Calculated properties

amorphous In-Zn-O with In:Zn = 5:1, O atom (bonded to 3 In and 1 Zn; 2.96 Å from the defect) at an O vacancy holding one H (charge -1; as H on metal; the missing O was bonded to 3 In; nearest metals In at 1.7 Å, In at 1.9 Å, In at 2.3 Å, Zn at 3.0 Å and In at 3.8 Å) by DFT (r2SCAN) (remark: not checked against measurements; a learned potential made the glass; it may ionize in a larger cell; metals trap two of the electrons, and in HSE06 such forms are almost never as stable as charge +1; without the cell's charged background, about 0.2 eV higher per unit of positive charge; with the core hole its sign may differ) → ΔE$_{B}$(O 1s, initial state) with respect to the pristine-film O average -0.08 eV, initial-state O 1s core-level binding energy shift relative to the same atom in the defect-free structure -0.02 eV
amorphous InGaZnO_x (In/Ga/Zn molar ratio 3/1/1), O atom (bonded to 1 In, 1 Ga and 2 Zn; 2.82 Å from the defect) at an O vacancy holding two H (charge 0; as two H on metals; the missing O was bonded to 2 In and 1 Ga; nearest metals In at 1.8 Å, Ga at 2.0 Å, In at 2.9 Å, Zn at 3.1 Å and In at 3.3 Å) by DFT (r2SCAN) (remark: not checked against measurements; a learned potential made the glass; includes a lasting rearrangement of the glass; with the core hole its sign may differ) → ΔE$_{B}$(O 1s, initial state) with respect to the pristine-film O average 0.47 eV, initial-state O 1s core-level binding energy shift relative to the same atom in the defect-free structure 0.27 eV
amorphous In-Zn-O with In:Zn = 1:3, O atom (bonded to 1 In and 3 Zn; 3.58 Å from the defect) at an O vacancy with one H 3.4 Å away (charge -1; as H on metal; the missing O was bonded to 3 In and 1 Zn; the metals nearest to the vacant site are In at 1.7 Å, Zn at 2.0 Å, Zn at 2.2 Å, Zn at 2.7 Å and Zn at 3.0 Å) by DFT (r2SCAN) (remark: not checked against measurements; a learned potential made the glass; it may ionize in a larger cell; metals trap two of the electrons, and in HSE06 such forms are almost never as stable as charge +1; without the cell's charged background, about 0.2 eV higher per unit of positive charge; with the core hole its sign may differ) → ΔE$_{B}$(O 1s, initial state) with respect to the pristine-film O average -0.12 eV, initial-state O 1s core-level binding energy shift relative to the same atom in the defect-free structure -0.11 eV
amorphous In-Ga-O with In:Ga = 1:2, O atom (bonded to 1 In and 3 Ga; 3.75 Å from the defect) at an O vacancy (charge +2; the missing O was bonded to 1 In and 2 Ga; nearest metals Ga at 2.1 Å, In at 2.1 Å, Ga at 2.2 Å, Ga at 2.6 Å and Ga at 3.4 Å) by DFT (r2SCAN) (remark: not checked against measurements; a learned potential made the glass; without the cell's charged background, about 0.2 eV higher per unit of positive charge; with the core hole its sign may differ) → ΔE$_{B}$(O 1s, initial state) with respect to the pristine-film O average 0.31 eV, initial-state O 1s core-level binding energy shift relative to the same atom in the defect-free structure 0.39 eV
amorphous In-Ga-Zn oxide (In:Ga:Zn = 2:1:2), O atom (bonded to 2 Ga and 2 Zn; 3.31 Å from the defect) at an O vacancy holding two H (charge +2; as one H on metal and a hydroxyl; the missing O was bonded to 2 In and 1 Zn; nearest metals In at 1.8 Å, Zn at 2.5 Å, Zn at 2.7 Å, In at 2.8 Å and Zn at 3.2 Å) by DFT (r2SCAN) (remark: not checked against measurements; a learned potential made the glass; the structure isn't a minimum in HSE06; includes a lasting rearrangement of the glass; without the cell's charged background, about 0.2 eV higher per unit of positive charge; with the core hole its sign may differ) → ΔE$_{B}$(O 1s, initial state) with respect to the pristine-film O average 0.56 eV, initial-state O 1s core-level binding energy shift relative to the same atom in the defect-free structure 0.21 eV
amorphous InGaZnO_x (In/Ga/Zn molar ratio 1/1/2), O atom (bonded to 1 In and 3 Zn; 3.17 Å from the defect) at an O vacancy holding one H (charge -1; as H on metal; the missing O was bonded to 1 In, 1 Ga and 2 Zn; nearest metals In at 1.7 Å, Zn at 2.1 Å, Zn at 2.2 Å, Ga at 2.6 Å and Ga at 3.5 Å) by DFT (r2SCAN) (remark: not checked against measurements; a learned potential made the glass; metals trap two of the electrons, and in HSE06 such forms are almost never as stable as charge +1; without the cell's charged background, about 0.2 eV higher per unit of positive charge; with the core hole its sign may differ) → ΔE$_{B}$(O 1s, initial state) with respect to the pristine-film O average -0.16 eV, initial-state O 1s core-level binding energy shift relative to the same atom in the defect-free structure 0.29 eV
amorphous InGaZnO_x (In/Ga/Zn molar ratio 4/1/1), O atom (of a hydroxyl; neighbours In at 2.11 Å (which has 6 O), In at 2.29 Å (6 O), In at 2.38 Å (6 O); H at 0.980 Å; 0.98 Å from the defect) at interstitial H (charge +1; as a hydroxyl; nearest metals In at 2.4 Å, In at 2.6 Å, In at 2.7 Å, Ga at 2.8 Å and Ga at 2.8 Å) by DFT (r2SCAN) (remark: not checked against measurements; a learned potential made the glass; includes a lasting rearrangement of the glass; without the cell's charged background, about 0.2 eV higher per unit of positive charge; with the core hole its sign may differ) → ΔE$_{B}$(O 1s, initial state) with respect to the pristine-film O average 0.40 eV, initial-state O 1s core-level binding energy shift relative to the same atom in the defect-free structure 1.18 eV
amorphous Ga-Zn-O with Ga:Zn = 1:5, O atom (neighbours Ga at 1.78 Å (which has 4 O), Ga at 1.79 Å (4 O); 3.28 Å from the defect) at an O vacancy holding one H (charge -1; as H on metal; the missing O was bonded to 2 Ga and 1 Zn; nearest metals Ga at 1.6 Å, Zn at 2.0 Å, Ga at 2.9 Å, Zn at 3.0 Å and Zn at 3.3 Å) by DFT (r2SCAN) (remark: not checked against measurements; a learned potential made the glass; metals trap two of the electrons, and in HSE06 such forms are almost never as stable as charge +1; without the cell's charged background, about 0.2 eV higher per unit of positive charge; with the core hole its sign may differ) → ΔE$_{B}$(O 1s, initial state) with respect to the pristine-film O average -0.49 eV, initial-state O 1s core-level binding energy shift relative to the same atom in the defect-free structure -0.81 eV
amorphous In-Ga-Zn oxide (In:Ga:Zn = 3:2:1), O atom (bonded to 1 In, 1 Ga and 1 Zn; to 1 In, 1 Ga and 2 Zn without the defect; 1.85 Å from the defect) at interstitial H (charge +1; as a hydroxyl; nearest metals Zn at 2.4 Å, In at 2.6 Å, Zn at 2.8 Å, Ga at 3.2 Å and Ga at 3.4 Å) by DFT (r2SCAN) (remark: not checked against measurements; a learned potential made the glass; without the cell's charged background, about 0.2 eV higher per unit of positive charge; with the core hole its sign may differ) → ΔE$_{B}$(O 1s, initial state) with respect to the pristine-film O average -0.07 eV, initial-state O 1s core-level binding energy shift relative to the same atom in the defect-free structure -0.30 eV
amorphous InGaZnO_x (In/Ga/Zn molar ratio 1/4/1), O atom (neighbours Ga at 1.85 Å (which has 4 O), Ga at 1.94 Å (4 O), In at 2.14 Å (5 O)), defect-free, quenched sample 6 by DFT (r2SCAN) (remark: not checked against measurements; a learned potential made the glass) → ΔE$_{B}$(O 1s, initial state) with respect to the pristine-film O average 0.88 eV
Ga$_{2}$O$_{3}$ in the amorphous state, O atom (bonded to 3 Ga; 2.56 Å from the defect) at an O vacancy (charge 0; the missing O was bonded to 4 Ga; nearest metals Ga at 2.0 Å, Ga at 2.1 Å, Ga at 2.3 Å, Ga at 2.3 Å and Ga at 3.1 Å) by DFT (r2SCAN) (remark: not checked against measurements; a learned potential made the glass; with the core hole its sign may differ) → ΔE$_{B}$(O 1s, initial state) with respect to the pristine-film O average 0.28 eV, initial-state O 1s core-level binding energy shift relative to the same atom in the defect-free structure 0.14 eV
amorphous In-Ga-O with In:Ga = 1:1, O atom (bonded to 2 In and 1 Ga; 3.92 Å from the defect) at an O vacancy holding two H (charge +2; as one H on metal and a hydroxyl; the missing O was bonded to 3 Ga; nearest metals Ga at 1.9 Å, Ga at 2.0 Å, Ga at 2.4 Å, In at 3.3 Å and Ga at 3.3 Å) by DFT (r2SCAN) (remark: not checked against measurements; a learned potential made the glass; without the cell's charged background, about 0.2 eV higher per unit of positive charge; with the core hole its sign may differ) → ΔE$_{B}$(O 1s, initial state) with respect to the pristine-film O average -0.22 eV, initial-state O 1s core-level binding energy shift relative to the same atom in the defect-free structure 0.02 eV